formula, space group, case, functional, remark, result, observed
RuO4, C2/c, -, DFT-r2SCAN, -, enthalpy of formation -0.68 eV per atom, "formation enthalpy = -240 kJ/mol, or -0.497 eV/atom (monoclinic, 298 K)"
MnAuS2, P-6m2, -, DFT-r2SCAN, -, bulk elastic modulus 71 GPa, -
Mn2Fe2GeAs, "Pmma, no. 51", -, DFT-r2SCAN, -, net spin moment 0.88 μB per atom, -
Li2MgGeS4, "I-4, no. 82", -, G0W0 from r2SCAN (with r2SCAN's spin-orbit coupling added), -, calculated lowest direct G₀W₀ quasiparticle gap including SOC 5.11 eV; calculated G0W0+SOC direct–fundamental gap difference 0.12 eV, -
CrTi(BO3)2, "R-3, no. 148", -, r2SCAN+U, -, volumetric mass density 3.98 g cm⁻³; signed distance to the hull of all other phases (positive above) -2 meV per atom, -
Ca10(O2)(PO4)6, "P1, no. 1", -, DFT-r2SCAN, -, net spin moment 0.00 μB per atom, -
ThS2, P-3m1, -, r2SCAN+D4, -, enthalpy of formation -2.15 eV per atom, ThS2 (Pnma): formation enthalpy = -626 kJ/mol (298.15 K)
Ni4Si, "I4/m, no. 87", -, "r2SCAN, from the Fermi surface", -, ⟨ωp⟩ 4.49 eV, -
Ca4LaAsTe4, "I4/m, no. 87", (001) surface plane, r2SCAN+rVV10, -, ionization potential 4.62 eV, -
SmOBr, "P4/nmm, no. 129", -, DFT-r2SCAN, -, modulus of elasticity in shear 24 GPa; Young's modulus of elasticity 57 GPa, -
Pr2Hf2O7 pyrochlore, -, -, DFT-HSE06, 4f levels left out, calculated energy gap 5.66 eV, -
LiAgZnGaAlS5, P21, -, DFT-HSE06, -, net spin moment 0.00 μB per atom, -
TaAgAu, "P4/nmm, no. 129", "(001) surface plane, slab: large", RPBE, -, ΔE_O (RPBE) 2.00 eV, -
CaSc4Al6O16, C2/m, -, DFT-r2SCAN, -, modulus of elasticity in shear 79 GPa; Young's modulus of elasticity 203 GPa, -
(As4S5)(S8)3, "P1, no. 1", P_S center, "r2SCAN+rVV10, against HSE06's band edges", -, depth of the defect's deepest level from the nearer band edge 1.04 eV; donor ionisation energy (EC − ED) 2.40 eV; acceptor charge transition level referenced to the VBM 1.99 eV; classical capture barrier height in the configuration coordinate diagram 1.30 eV; photon energy at the acceptor emission maximum 1.54 eV, -
PbZrO4, P21, -, DFT-r2SCAN, -, volumetric mass density 7.89 g cm⁻³; signed distance to the hull of all other phases (positive above) 29 meV per atom; atomization energy per atom 5.64 eV per atom, -